{"formula": "Al4PNS3", "sg": "P-6m2", "xc": "PET-OMAD-S (machine-learned potential)", "lowest zone-center optical phonon frequency (negative if imaginary) [1/cm]": -234.4}
{"formula": "W3MoSe8", "sg": "Pmm2", "case": "at 3 GPa", "xc": "GLLB-SC", "remark": "doubtful", "electron effective mass m* [m_e]": 0.68}
{"formula": "wurtzite cadmium(II) sulfide", "case": "B4-type starting model", "xc": "r2SCAN meta-GGA", "formation enthalpy [eV per atom]": -0.80, "observed": "formation enthalpy = -161.9 kJ/mol (greenockite, 298.15 K)"}
{"formula": "defect chalcopyrite cadmium thioaluminate", "case": "+2.4% biaxial strain in (110), no Poisson relaxation", "xc": "r2SCAN meta-GGA", "E_strain [meV atom⁻¹]": 7.862, "avg. in-plane stress (+ = tension) [GPa]": 2.367}
{"formula": "tetragonal Ba₃Ni₄Ge₁₂Si₄", "sg": "#139", "xc": "GGA-PBE", "formation enthalpy [eV per atom]": -0.30}
{"formula": "tetragonal Ga₃AsSb₂", "sg": "#119", "xc": "PBEsol+D3(BJ)", "lowest zone-center optical phonon frequency (negative if imaginary) [1/cm]": 46.80}
{"formula": "cubic MgGd", "sg": "#221", "case": "keeping the MgSc lattice", "xc": "GGA-PBEsol", "calculated energy band gap [eV]": 0.00}
{"formula": "orthorhombic TaW₂MoS₈", "sg": "#25", "xc": "r2SCAN+rVV10", "maximum distance from W to its first-shell neighbors [Å]": 2.418}